Computed values

1. orthorhombic (NH4)2VOF4 [Pna2_1]: r²SCAN+U+rVV10 conduction-band density-of-states effective mass 8.9 m₀, Nc at 300 K 6.6e+20 per cm³, ΔE to next CB (same spin) 0.00 eV, spin splitting between the conduction band edges 0.75 eV, valence-band density-of-states effective mass 33 m₀, valence band effective density of states Nv at 300 K 4.7e+21 per cm³
2. α-Gd2NCl3: DFT (r2SCAN) conduction-band density-of-states effective mass 12 m₀, Nc at 300 K 1.1e+21 per cm³, ΔE to next CB (same spin) 0.00 eV, effective mass (holes) 3.6 m₀, valence-band density-of-states effective mass 5.8 m₀, valence band effective density of states Nv at 300 K 3.5e+20 per cm³